Task: estimate the r2SCAN+rVV10 result for a free-standing (111) slab of polar orthorhombic (Pca21) ZrO$_{2}$ with 5 cation layers (c-axis polarization, per 46 Å² cell: 1 extra F⁻ on the positive side, 1 extra H⁺ on the negative side) (remark: not checked against measurements).
Answer: average bond length in cation layer 1 from the positive polar surface 2.129 Å, average bond length in cation layer 2 from the positive polar surface 2.147 Å, average bond length in cation layer 3 from the positive polar surface 2.148 Å, average bond length in cation layer 4 from the positive polar surface 2.147 Å and average bond length in cation layer 5 from the positive polar surface 2.125 Å